Q: What does r2SCAN+U give for CaCo6O12 (space group C2/c)?
A: The density is 4.48 g/cm³ and the energy above competing phases is 106 meV/atom.

Q: What does r2SCAN+rVV10 give for GeIrSe (space group P21/c)?
A: The density is 10.67 g/cm³, the energy above competing phases is 65 meV/atom and the cohesive energy is 5.23 eV/atom.

Q: What does r²SCAN give for Nb3C2N (space group P63/mmc)?
A: The density is 7.82 g/cm³, the energy above competing phases is 72 meV/atom, the cohesive energy is 7.36 eV/atom and the states at Fermi level is 0.41 per eV per atom.

Task: estimate the r²SCAN result for ScZrN (space group P-6m2).
Answer: density 5.22 g/cm³, energy above competing phases 86 meV/atom, cohesive energy 6.21 eV/atom and states at Fermi level 0.31 per eV per atom

Q: What does r²SCAN give for Ge3SiO8 (space group P32)?
A: The density is 3.88 g/cm³, the energy above competing phases is 49 meV/atom and the cohesive energy is 5.32 eV/atom.

Task: estimate the r2SCAN+rVV10 result for Sm5Bi6 (space group P4/nmm).
Answer: density 9.39 g/cm³, energy above competing phases 39 meV/atom and states at Fermi level 0.32 per eV per atom

Task: estimate the r2SCAN+U result for NdCr19O48 (space group P1).
Answer: density 3.25 g/cm³ and energy above competing phases 11 meV/atom

Q: What does r²SCAN give for MgTaC2 (space group R-3m)?
A: The density is 8.23 g/cm³, the energy above competing phases is 345 meV/atom, the cohesive energy is 6.22 eV/atom and the states at Fermi level is 0.35 per eV per atom.

Task: estimate the r²SCAN result for Ta3Ga (space group Pm-3n).
Answer: density 14.83 g/cm³, energy above competing phases 105 meV/atom, cohesive energy 6.76 eV/atom and states at Fermi level 1.41 per eV per atom

Q: What does r2SCAN+U give for Bi3FeMo2O12 (space group C2/c)?
A: The density is 7.11 g/cm³ and the energy above competing phases is -4 meV/atom.
Experimentally, Bi3FeMo2O12 (phase not stated) has a density of 7.16 g/cm³ (monoclinic, Fe and Mo ordered, powder X-ray diffraction).

Task: estimate the r²SCAN result for ScTiNbB6 (space group P6mm).
Answer: density 5.06 g/cm³, energy above competing phases 6 meV/atom, cohesive energy 6.80 eV/atom and states at Fermi level 0.11 per eV per atom

Q: What does r2SCAN+rVV10 give for Al3SbTe3 (space group Pmm2)?
A: The density is 4.45 g/cm³, the energy above competing phases is 9 meV/atom and the cohesive energy is 3.51 eV/atom.